Calculated properties

crystal & case & theory & remark & result \\
\hline
reaction dmap* + HI* → Hdmap* + I* on Ni(111) & Hdmap: 1-dimethylamino-2-propanol, dmap: 1-dimethylamino-2-propoxide & r2SCAN+rVV10//rev-vdW-DF2 & not checked against measurements & reaction energy (each species adsorbed separately) -1.02 eV \\
hydrogenated amorphous silicon carbon nitride (SiCN:H) with 39 at.% H (model composition Si₃₆N₂₂C₂₈H₅₄) & reaction Si-H + HCl → Si-Cl + H2 of one molecule with one Si-H bond, one representative bond, length 1.49 Å, reacting Si center with 2 H and 2 C neighbors, departing H with 1 Si & r2SCAN+rVV10 & this method missed its lab check on reaction energies; the glass is a bond-switching model & reaction energy (from the free gas and the empty glass, with the by-product removed to the gas, negative if favourable) -0.96 eV \\
step with initial state cyclo[CCHCHCHCH]* and final state CHCHCHCHC* on Ir (211) & - & r2SCAN+rVV10//rev-vdW-DF2 & not checked against measurements & reaction energy (each species adsorbed separately) -0.19 eV \\
(2×1)-reconstructed Si₀.₅Ge₀.₅(100) with each dimer atom capped by one H & reaction Ge-H* + BCl3 → Ge-Cl* + BHCl2, in-plane cell area 1.22 nm² & r2SCAN+rVV10 & not checked against measurements; one random arrangement of the alloy & reaction energy (from the separated reactants to the adsorbed products) -0.33 eV; reaction energy (from the separated reactants to the separated products) -0.06 eV; desorption energy of the gaseous product 0.27 eV \\
hydrogenated amorphous silicon nitride (SiN:H) with 20% H (modelled as Si44N62H26) & reaction Si-H + HF → Si-F + H2 of one molecule with one Si-H bond, at one 1.49 Å bond picked for a low product, with the attacked Si bonded to 1 H and 3 N, and the leaving H to 1 Si & r2SCAN on r2SCAN+rVV10 geometries & the same calculation in r2SCAN+rVV10 missed its lab check on reaction energies; the glass is a bond-switching model & reaction energy (from the free gas and the empty glass, with the by-product removed to the gas, negative if favourable) -1.64 eV \\
c-[CCCH₂CH₂CHCHCH₂CH]* + O* → c-[CCCH₂CH₂CCHCH₂CH]* + OH* on Ru(0001) & - & rev-vdW-DF2 & not checked against measurements & reaction energy (each species adsorbed separately) 0.58 eV \\
amorphous Si₃N₄ terminated with 4.3 F atoms and 4.3 NH groups per nm² & etch step (*N)2SiF2 + HCl(g) → (*N)SiClF2 + *NH (HCl breaking the Si-N back bond; once the site has reacted with 1 HF), 1.16 nm² slab cell, reaction at the Si with starting bonds of 1.58 and 1.58 Å to F and 1.72 and 1.74 Å to N, of which the 1.72 Å one is cleaved & rev-vdW-DF2//r2SCAN+rVV10 & not checked against measurements; its edge-sharing tetrahedra may be unusually reactive; one patch of a glass that a learned potential made; one site of one small amorphous model; the surface is metastable, as it has a lower form & reaction energy (from the separated reactants to the product) -0.22 eV \\
Pt(111) with its terrace covered by 5.6 Cl per nm² & etch step *PtCl + *Cl → PtCl2(g) (the Pt is an adatom, and takes Cl from the terrace), 1.07 nm² slab cell & RPBE//r2SCAN+rVV10 & not checked against measurements; its electronic state is in doubt & reaction energy (to the adsorbed products, before desorption) -0.11 eV; reaction energy (to the adsorbed product in its lowest form found) -0.09 eV \\
AlClF₂(a) → AlClF(a) + F(a) on the Al-terminated (100) face of RuAl & - & r2SCAN+rVV10//rev-vdW-DF2 & this method puts whole depositions too far uphill & reaction energy (each species adsorbed separately) 1.20 eV \\
reaction SiF* + H* → HF* + Si* on Si-terminated C49-TiSi2(021) (axes a < c < b) & - & rev-vdW-DF2 & not checked against measurements & reaction energy (each species adsorbed separately) 1.73 eV \\
the reaction W(CO)5* → W(CO)4* + CO* on W(110) & - & optB88-vdW//rev-vdW-DF2 & this method puts whole depositions too far uphill & reaction energy (each species adsorbed separately) -0.01 eV \\
bare Mo(110) surface & reaction MoO2Br2 → MoOBr2* + O*, in-plane cell area 1.12 nm² & r2SCAN+rVV10 & not checked against measurements & reaction energy (from the separated reactants to the adsorbed products) -6.07 eV \\
amorphous InGaZnO₄ with 6.9 OH/nm² & reaction [C6H6N]* + MoO2Cl2 → Cl* + [C6H6N]MoO2Cl at a full inhibitor layer of aniline (bound by aniline + OH* → C6H6N* + H2O; 4.3 per nm²), in-plane cell area 1.16 nm² & rev-vdW-DF2//r2SCAN+rVV10 & not checked against measurements; one patch of a glass that a learned potential made; the slab has a lower form & reaction energy (from the separated reactants to the adsorbed products) -0.86 eV; reaction energy (from the separated reactants to the separated products) -0.14 eV \\
dissociation step Mo(NH)Br₄(ad) → MoBr₄(ad) + NH(ad) on β-Mo₂N(001) with mixed Mo/N termination & - & optB88-vdW//rev-vdW-DF2 & this method puts whole depositions too far uphill & reaction energy (each species adsorbed separately) -0.78 eV \\
amorphous HfO₂ with 6.7 OH/nm² & reaction MoCl5 → MoCl4* + Cl* at a full inhibitor layer of acetic acid (bound by AcOH + OH* → C2H3O2* + H2O; 6.7 per nm²), less one molecule per cell,, in-plane cell area 1.19 nm² & rev-vdW-DF2//r2SCAN+rVV10 & not checked against measurements; one patch of a glass that a learned potential made; other bonds change too & reaction energy (from the separated reactants to the adsorbed products) 0.61 eV \\
4H-SiC(000-1) with H on all other sites & reaction Al(CH3)3(g) → Al(CH3)2* + CH3* (dissociative adsorption) at two neighbouring top atoms (bare C and bare C), in-plane supercell area 0.98 nm² & HSE06-D3(BJ)//r2SCAN+rVV10 & not checked against measurements & reaction energy (from the separated reactants to the product) -4.53 eV \\
the reaction SiCl2* → SiCl* + Cl* on Si-terminated TiSi(210) (axes b < c < a) & - & rev-vdW-DF2 & not checked against measurements & reaction energy (each species adsorbed separately) 0.00 eV \\
SiH₃SiH(ads) → SiH₃(ads) + SiH(ads) on Mo₃Si(110) with Si termination & - & optB88-vdW//rev-vdW-DF2 & not checked against measurements; an adsorbate has partly split & reaction energy (each species adsorbed separately) -0.04 eV \\
splitting of CNH₂* into NH₂* and C* on Al-terminated θ-CuAl₂(001) & - & rev-vdW-DF2 & not checked against measurements & reaction energy (each species adsorbed separately) -1.03 eV \\
reaction CH₃CO* + O* → CH₂CO* + OH* on the Co(0001) surface & - & optB88-vdW//rev-vdW-DF2 & not checked against measurements & reaction energy (each species adsorbed separately) 0.52 eV \\
borophosphosilicate glass with three B and two P to 14 Si (modelled as Si28B6P4O75) & reaction B-O + HCl → B-Cl + H-O of one molecule with one B-O bond, at one 1.38 Å bond picked as typical, with the attacked B bonded to 3 O, and the leaving O to 1 B and 1 P at an angle of 142° to the bond & r2SCAN on r2SCAN+rVV10 geometries & the same calculation in r2SCAN+rVV10 missed its lab check on reaction energies; the glass is a bond-switching model & reaction energy (from the free gas and the empty glass, negative if favourable) 0.81 eV \\
a-SiO_x with x = 1.75 (simulation cell: Si₄₀O₇₀) & reaction Si-O + HF → Si-F + H-O of one molecule with one Si-O bond, for one 1.63 Å Si–O bond selected for low product energy, attacked Si coordinated by 4 O, leaving O by 2 Si, Si–O–Si angle 139° & PBE0-D3(BJ) on r2SCAN+rVV10 geometries & the same calculation in r2SCAN+rVV10 missed its lab check on reaction energies; the glass is a bond-switching model & reaction energy (from the free gas and the empty glass, negative if favourable) -0.88 eV \\
Si(100)-(2×1) passivated with one F per dimer atom (two per dimer) & etch step (*Si)SiF3 → *SiF + SiF2(g) (SiF2 leaving; once the site has reacted with 2 F2; Ge in place of one of the site's Si neighbours), 1.18 nm² slab cell & HSE06-D3(BJ)//r2SCAN+rVV10 & r2SCAN+rVV10 missed its lab check on desorption & reaction energy (to the separated products) 2.59 eV; desorption energy of the gaseous product 0.43 eV \\
amorphous SiO₂ with 4.1 OH/nm² & reaction O-H* + HfCp2Cl2 → O-Hf(C5H5)2Cl* + HCl (HfCp2Cl2 = dichlorobis(cyclopentadienyl)hafnium) at a full inhibitor layer of (dimethylamino)trimethylsilane (bound by SiMe3(NMe2) + H* → SiC3H9* + C2H7N; 2.8 per nm²), in-plane cell area 1.45 nm² & HSE06-D3(BJ)//r2SCAN+rVV10 & not checked against measurements; one patch of a glass that a learned potential made; the slab has a lower form & reaction energy (from the separated reactants to the adsorbed products) 2.32 eV; reaction energy (from the separated reactants to the separated products) 2.17 eV \\